Computed values

SiMe2Cl2 adsorbed on α-cristobalite SiO2(101) with 2.4 OSiMe3 and 2.4 OH per nm², coverage 0.61 per nm², intact
functional: r2SCAN+rVV10
remark: one of several forms of this termination
shortest nonbonded distance from adsorbate Cl to surface H: 2.87 Å
largest change in Si-Cl bond length on adsorption: 0.013 Å

W in Im-3m, Mo on W's site at the 1/2⟨111⟩ 71° mixed dislocation, Burgers vector 1/2⟨111⟩, line along ⟨111⟩, glide plane (110), one defect per 8.2 Å of line
functional: r2SCAN on PBEsol geometries
remark: this method missed its lab check
binding energy to the dislocation (positive if they attract): 0.11 eV

gaseous butanethiol (BuSH), C atom (bonded to 2 H, C and S), isolated molecule
functional: HSE06 ΔSCF on r2SCAN+rVV10 geometries
core-level C 1s binding energy (from the vacuum level, calibrated to one measured line): 291.31 eV
core-level C 1s binding-energy shift (relative to C bonded to 4 H in gaseous CH4): 0.47 eV

antipolar orthorhombic Pbca HfO2, clamped to the polar phase's (001) plane at -1% biaxial strain, in its own lowest orientation
functional: DFT (LDA)
remark: not checked against measurements
calculated band gap: 4.28 eV

N on O's site with added F near the interface of amorphous Al2O3 on amorphous InGaZnO4, 6.5 Å into the amorphous InGaZnO4 from interface 1
functional: DFT-HSE06
remark: one site in one model; its depth differs with its charge
net spin moment (charge state +3): 1 μB
largest Hirshfeld spin of one atom, on N (charge state +3): 0.50 μB

fcc Cu(110) with 8.3 O atoms per nm², deposited at random and annealed, mean of 2 samples, 108 Å² surface cell
functional: LAK + Boltzmann transport
remark: the same calculation in r2SCAN missed its lab check
diffuseness 1 - p of electron scattering (share of drift momentum lost, 0 if specular): 0.426
added resistivity times thickness per surface of a thick film (averaged over current directions): 5.62 μΩ cm nm
added resistivity times thickness per surface of a thick film (current along [1-10]): 5.14 μΩ cm nm
added resistivity times thickness per surface of a thick film (current along [001]): 6.10 μΩ cm nm

RuSi in Pm-3m, Si on Ru's site paired with one Ru vacancy
functional: RPBE
remark: the same calculation in r2SCAN missed its lab check on diffusion in compounds; may depend on the cell's size
migration barrier: 2.36 eV
activation energy of diffusion, formation plus migration (stoichiometric crystal at 300 °C): 5.44 eV
migration barrier counted from the lowest metastable state on its path: 2.16 eV

F_O defect in a-In-Ga-O (In/Ga = 1/2), mean over sites
functional: DFT-HSE06
remark: a learned potential made the glass; not checked against measurements; some sites trap no further electrons; some of its traps are shallow in r2SCAN, and may ionise in a larger cell
transition level below conduction band (+1/-1): -0.52 eV

COOH* → CO* + OH* on the Al-terminated γ-TiAl (110) surface
functional: RPBE//rev-vdW-DF2
remark: not checked against measurements
reaction energy (each species adsorbed separately): -1.40 eV

aqueous-phase [MoO(HO2)(O2)2(H2O)]−, roughly pentagonal bipyramidal, singlet, ligand bound by 5 O, protonated at O; ligand, in any protonation state: peroxide
functional: ωB97M-V/SMD//B3LYP-D4 with no outer waters
HOMO energy: -9.520 eV
LUMO energy (may be a diffuse state): 0.569 eV
continuum solvation energy: -290.5 kJ/mol
dipole moment (about the center of mass): 6.90 D

RuAl in Pm-3m, interstitial F
functional: PBEsol + defect scattering theory
remark: not checked against measurements; may not be converged with the cell's size
residual resistivity in the dilute limit: 12.6 μΩ cm per at.%

second transition state in the aqueous cleavage of the Zn-O bond of Zn(OH)(H2O)2-OIn(OH)2(H2O) (a cluster model of an oxide of In, Ga, Zn or Sn, such as IGZO or ITO) by HF2⁻, 3 further explicit waters, etchant at 1 mol/L, a path on which the metal first binds the new group; at this point: Zn-F forms
functional: ωB97M-V/SMD//B3LYP-D4
Zn-O Wiberg bond order (bond to the leaving group): 0.18
intrinsic atomic orbital charge on the central Zn: 1.58 e
intrinsic atomic orbital charge on the leaving O: -1.04 e
Zn-F Wiberg bond order (forming bond): 0.04

CrB-type SrSi in Cmcm, r2SCAN structure, axes c < a < b
functional: LAK + Boltzmann transport with a constant mean free path
remark: not checked against measurements
transverse orbital magnetoresistance Δρ/ρ (averaged over three axes, with field times mean free path at 100 T nm): 1.4 %
transverse orbital magnetoresistance Δρ/ρ (averaged over three axes, with field times mean free path at 1000 T nm): 70 %
longitudinal orbital magnetoresistance Δρ/ρ (averaged over three axes, with field times mean free path at 100 T nm): 0.36 %
longitudinal orbital magnetoresistance Δρ/ρ (averaged over three axes, with field times mean free path at 1000 T nm): 8.4 %

AbA AbA-stacked WS2 bilayer at 0° twist, under a vertical pressure of 2 GPa, sites lettered from the bottom, anions in capitals
functional: DFT (LDA)
remark: not checked against measurements
energy (enthalpy) relative to AbA BcB stacking: 135.53 meV per unit cell
interlayer spacing between the facing atomic planes: 3.396 Å

gas-phase dissociation MoCpMe → MoCp + CH3
functional: PBE0-D3(BJ)//ωB97X-D3(BJ)
remark: not checked against measurements
bond dissociation energy at 0 K: 2.98 eV

rhombohedral Mo6AgSe8 in R-3, r2SCAN structure
functional: r2SCAN+SOC + Boltzmann transport with a constant mean free path
remark: not checked against measurements
transverse orbital magnetoresistance Δρ/ρ (averaged over three axes, with field times mean free path at 100 T nm): 1.3 %
transverse orbital magnetoresistance Δρ/ρ (averaged over three axes, with field times mean free path at 1000 T nm): 47 %
longitudinal orbital magnetoresistance Δρ/ρ (averaged over three axes, with field times mean free path at 100 T nm): 0.81 %
longitudinal orbital magnetoresistance Δρ/ρ (averaged over three axes, with field times mean free path at 1000 T nm): 23 %

cleavage of adsorbed SiI2N(C(CH3)(NCH3))(CH3) into surface-bound N,N'-dimethylacetamidinate and SiI2 on the nickel-terminated (100) face of delta-Ni2Si (axes chosen so that b < a < c), Me-amd: N,N'-dimethylacetamidinate
functional: r2SCAN+rVV10//rev-vdW-DF2
remark: the same calculation in rev-vdW-DF2 missed its lab check; the barrier may be too low, as DFT didn't follow the whole path
activation barrier from the adsorbed reactant: 0.26 eV

gas-phase reaction Ti(NEt2)(OMe)3 → TiH(OMe)3 + EtN=CHMe
functional: transition-state theory on ωB97M-V//PBE0-D3(BJ)
remark: not checked against measurements
log10 of the high-pressure rate constant in s⁻¹ (200 °C): -6.7
log10 of the high-pressure rate constant in s⁻¹ (300 °C): -3.3
log10 of the high-pressure rate constant in s⁻¹ (400 °C): -0.8

zinc-blende aluminum arsenide, P substituting for Al, with the pure elements as reservoirs
functional: r2SCAN with HSE06 band edges
remark: not checked against measurements
formation energy with Fermi level in mid gap: 2.97 eV
most stable charge with Fermi level in mid gap: 1 e

shorted capacitor of wurtzite Al0.67Sc0.33N (0001) on Pt(111) and under Al(111), 8 cation planes thick, ordered alloy with zigzag chains of the rarer cation, fcc Pt and fcc Al strained to fit the film, abrupt single-domain model, polarized toward the top interface
functional: r2SCAN+rVV10
remark: not checked against measurements
out-of-plane zero-field polarization of the structure in the film's middle (counted from the layered hexagonal structure): 101.4 μC/cm²
electric displacement field in the film's middle: 99.4 μC/cm²
out-of-plane strain in the film's middle (relative to the bulk at the same in-plane lattice): -0.4 %
mean out-of-plane polar cation-anion offset in the bulk: 0.50 Å

amorphous In-Zn-O with In:Zn = 1:1, In atom (neighbours O at 2.08, 2.15, 2.16, 2.20, 2.23 and 2.28 Å; nearest metal In at 3.18 Å; 4.67 Å from the defect) at an O vacancy (charge +1; the missing O was bonded to 1 In and 3 Zn; nearest metals In at 1.8 Å, Zn at 1.9 Å, Zn at 2.2 Å, Zn at 2.6 Å and Zn at 3.3 Å)
functional: HSE06 on r2SCAN geometries
remark: a learned potential made the glass; it may ionize in a larger cell; this form is never the stable one in HSE06
net s spin on the atom (in its PAW sphere): 0.003 electrons
net p spin on the atom (in its PAW sphere): 0.003 electrons
net d spin on the atom (in its PAW sphere): 0.001 electrons

Mo(110) surface with a 1/2 ML (2×1) oxygen overlayer in threefold sites, surface Mo atom (bonded to O and 10 Mo, and to O of the adsorbate; 1.1 Å below the adsorbate-free surface's top heavy atom; one of 2 alike) beside reacted SiMe3(OMe) (split into C3H9Si (on O) and CH3O (on Mo)), coverage 0.89 per nm²
functional: r2SCAN on r2SCAN+rVV10 geometries
remark: other products may be lower
Bader charge of Mo (ground state): 0.56 e
Bader charge of Mo (with the core hole, counting its charge): 0.11 e

the gas-phase ligand exchange MoO2Cl2 + SiH3N(CH3)2 → MoO2(N(CH3)2)Cl + SiH3Cl
functional: transition-state theory with Eckart tunneling on PBE0-D3(BJ)//ωB97X-D3(BJ)
remark: not checked against measurements
log10 of the rate constant in cm³ molecule⁻¹ s⁻¹ (100 °C, high-pressure limit): -18.7
log10 of the rate constant in cm³ molecule⁻¹ s⁻¹ (200 °C, high-pressure limit): -18.2
log10 of the rate constant in cm³ molecule⁻¹ s⁻¹ (300 °C, high-pressure limit): -17.8
log10 of the rate constant in cm³ molecule⁻¹ s⁻¹ (400 °C, high-pressure limit): -17.5

intermediate in the aqueous cleavage of the Sn-O bond of Sn(OH)3-OSn(OH)2CH3 (a cluster model of a tin-oxo resist) by H3PO4, 3 further explicit waters, etchant at 1 mol/L, a path on which the metal first binds the new group; at this point: with the bond whole and a new group other than water on the metal
functional: ωB97M-V/SMD//B3LYP-D4
Sn-O Wiberg bond order (bond to the leaving group): 0.38
intrinsic atomic orbital charge on the central Sn: 1.95 e
intrinsic atomic orbital charge on the leaving O: -0.86 e

gas-phase ion-pair formation e⁻ + BCl3(NMe3) → BCl3⁻ + NMe3⁺ + e⁻
functional: ωB97M-V//ωB97X-D3(BJ)
remark: not checked against measurements
thermochemical threshold energy at 0 K: 8.65 eV

second transition state in the aqueous cleavage of the Si-O bond of SiH(OSiH3)2-OSiH3 (a cluster model of hydrogen silsesquioxane) by water (helped by H3PO4), 3 further explicit waters, etchant at 1 mol/L, associative path; at this point: Si-O breaks and 2 H transfers
functional: B3LYP-D4/C-PCM
Si-O distance (bond to the leaving group): 1.835 Å
magnitude of the imaginary frequency: 456 cm-1

Si32C16O48H32 model of organosilicate glass (SiCOH) in which one bridge in four is CH2, one CO molecule, at one cell's bottleneck, in a ring of 7 Si, 1 C and 6 O atoms, centred 2.02 Å from the nearest atom of the undisturbed glass, closest contact O to H 2.13 Å, at the transition state
functional: r2SCAN+rVV10
remark: the glass is a bond-switching model
Bader charge of the molecule: -0.03 e
bond length in the molecule: 1.136 Å
largest displacement of an atom of the glass: 1.20 Å
strain energy of the glass: 0.53 eV

amorphous In-Ga-O with In:Ga = 1:1, 11 O atoms (those within 4 Å of the defect) at an O vacancy (charge 0; the missing O was bonded to 1 In and 2 Ga; nearest metals Ga at 1.6 Å, In at 2.2 Å, Ga at 3.1 Å, Ga at 3.7 Å and In at 3.8 Å)
functional: DFT-r2SCAN
remark: not checked against measurements; a learned potential made the glass
mean initial-state O 1s binding-energy shift (relative to the same atoms without the defect): 0.00 eV

Ti at the Σ11 (113) symmetric tilt boundary about [1-10] in fcc Rh, substituting for Rh, 2.78 solute atoms per nm²
functional: LAK + Landauer transport
remark: the same calculation in r2SCAN missed its lab check on pure metals' clean boundaries; may not be converged
specific resistance added to the clean boundary's: 0.114 fΩ m²
specific resistance: 0.300 fΩ m²
mean electron reflection probability: 41.8 %
Landauer conductance per area: 1.390 ×10¹⁵ S/m²

amorphous SiO2 capped with amorphous Al2O3, O atom (bonded to 1 Si at 1.61 Å and 1 Al at 1.72 Å with an angle of 122°; 4.0 Å from the defect's centre; 0.8 Å into the amorphous SiO2 from the interface) at interstitial H (charge -1; 0.3 Å into the amorphous SiO2 from the interface) in a stack
functional: HSE06 ΔSCF
remark: atoms' shifts narrowly missed their lab check; one small model of the interface; includes a wider rearrangement of the stack; atoms move off their sites; not converged with the cell's size
core-level O 1s binding-energy shift (relative to the same atom without the defect): -1.35 eV

solid Zr(C8H9)(C7H7) (C8H9 has SMILES C=CCc1ccc[cH-]1, C7H7 has SMILES C1=CC=C[CH-]C=C1), molecular crystal, space group P21/c, 4 formula units per primitive cell, an ordered model of a disordered crystal
functional: r2SCAN-D4//rev-vdW-DF2
remark: the same calculation in rev-vdW-DF2 missed its lab check on differences between like compounds
static sublimation energy (no vibrations): 99.6 kJ/mol
sublimation enthalpy at 298 K (estimated as the static energy minus 2RT): 94.6 kJ/mol
D4 dispersion part of the static sublimation energy: 60.7 kJ/mol

monoclinic gallium oxide, C-H pair (C_O–H_i), charge +1, at a 3-fold site of O, C1 symmetry, local vibrational mode: the highest of 4, mainly a stretch of O-H
functional: RPBE at r2SCAN's lattice
remark: rough, as the stretch pulls hard on its neighbours
harmonic wavenumber (80-site cell, one k-point): 2259 cm-1